DFT results

Crystal, System, Functional, Remark, Absolute IR intensity A per cell (E-field perpendicular to the surface) [km/mol]
α-cristobalite SiO2(101) with 4.9 single silanols per nm², "band of the O-H stretch of hydrogen-bonded OH2 bonded to Mg (one mode per cell) at the reacting site before the step Mg-O-H* + Hf(NMe2)4 → Mg-O-Hf(NMe2)3* + HNMe2 (earlier: MgCp2 binds at O-H and loses Cp as CpH, then H2O replaces the grafted group's Cp with OH, releasing CpH), 1.6 nm² cell", DFT-PBEsol, "not checked against measurements; other bonds also changed, which the equation doesn't show", 290